DFT-LDA run on Sn2GeSi, (010) film, about 8 Å thick (on the ordered crystal's own axes) finished: vacuum work function = 4.6 eV
DFT-LDA run on Zr2N (No. 136), neutral O_i defect, 24-site supercell, μ_Zr at the Zr-rich limit (remark: doubtful: it includes the strain energy of another functional's geometry) finished: formation energy E_f = -5.2 eV
HSE06@PBE run on galena (lead monosulfide), (001) face, film 11.8 angstroms in thickness finished: electron affinity (EA) = 3.0 eV; vs experiment: PbS (Fm-3m): electron affinity = 4.6 eV (300 K)
GGA-PBE run on ordered Sn0.5Si0.5O2 (100) surface (No. 31), film 4.5 angstroms in thickness (remark: doubtful: the cell's symmetry or starting geometry may have kept it from a lower structure) finished: surface energy γ = 1.4 J/m2
GGA-PBEsol run on VNiSi (No. 216) finished: lattice parameter a = 5.431 Å
CHGNet 0.3.0 (machine-learned potential) run on anatase-type tin(IV) oxide (110) surface (No. 141), film 7.1 angstroms in thickness finished: surface energy γ = 1.0 J/m2
PBEsol+D3(BJ) run on B1 cadmium(II) selenide finished: calculated bandgap = 0.0 eV; vs experiment: CdSe (phase not stated): band gap = 1.74 eV (bulk, direct)
rev-vdW-DF2 run on NiIBr (No. 160), 2D sheet, 4L finished: maximum atom-resolved spin moment = 1.264 μB
DFT-LDA run on TiSnSe2Te2 (No. 6) finished: average DOS within approximately ±0.4 eV of the Fermi level = 0.474 states/eV per atom
r2SCAN+rVV10 run on FeCoB2 (010) surface (No. 38), film 4.3 angstroms in thickness finished: magnetic moment per atom = 0.8 μB/atom
GGA-PBE run on zinc-blende indium monophosphide (110) surface (No. 216), film 4.2 angstroms in thickness (remark: doubtful: it includes the strain energy of another functional's geometry) finished: surface energy γ = 0.5 J/m2; vs experiment: surface energy = 0.86 J/m² (single crystal, (110) face, indentation bend fracture)
WC run on TaWMoP3 (P3m1), neutral P vacancy (next to 3 Mo and 3 Ta), 24-atom cell, from the pure elements (remark: doubtful: it includes the strain energy of another functional's geometry) finished: formation energy E_f = 3.9 eV